When a Zn atom (bonded to 4 O; 3.02 Å from the defect) at an O vacancy holding two H (charge 0; as two H on metals; the missing O was bonded to 2 In and 1 Ga; nearest metals Ga at 1.7 Å, In at 2.0 Å, In at 2.4 Å, Ga at 3.3 Å and Zn at 3.8 Å) in amorphous InGaZnO₄ with a low mass density of 4.75 g cm⁻³ is calculated with r²SCAN (remark: not checked against measurements; a learned potential made the glass; with the core hole its sign may differ), the Zn 1s binding energy shift in the initial-state approximation, relative to the Zn mean in the pristine film is -0.01 eV and the initial-state chemical shift of the Zn 1s XPS binding energy from the same atom's defect-free value is 0.11 eV.